Simulation summary

Compound & Symmetry & Case & lab value & Theory & Remark & Maximum local spin moment [μB] \\
\hline
Na₂MnFeO₃ & P2₁2₁2₁ & - & - & DFT (r2SCAN) & - & 4.360 \\
Na₂Mn₂Nb₄O₁₃ & C2/m & - & - & PBE+U & - & 4.590 \\
MgLa₄V₃O₁₂ & P-1 & - & - & PBE+U & - & 1.860 \\
WReSe₃Te & Imm2 & - & - & DFT (PBE) & - & 0.534 \\
TaTiV2O8 & Cm & - & - & DFT (PBEsol) & - & 1.005 \\
Be5CoO6 & Cm & - & - & AM05 & not the ground state & 2.392 \\
cubic perovskite CaMnO₃ & - & - & CaMnO3 (orthorhombic perovskite, Pnma): ordered moment 2.75 μB (for Mn) & mBJ & - & 2.453 \\
Li₂MnF₆ & P-31c & - & - & DFT (r2SCAN) & - & 2.778 \\
Rb₂VI₆O₁₈ & P-1 & - & - & DFT (r2SCAN) & - & 0.990 \\
Mg₂NiNb₂O₈ & C2/c & - & - & PBE+U & - & 1.800 \\
Mo₃ReS₄Se₄ & P-6m2 & +2% biaxial strain in the (0001) plane & - & PBE+D3(BJ) & doubtful & 0.165 \\
ordered VSnS₃.₅Se₀.₅ & P3m1 & +2% uniaxial strain along [11-20] & - & r2SCAN+D3(BJ)-ATM & - & 1.263 \\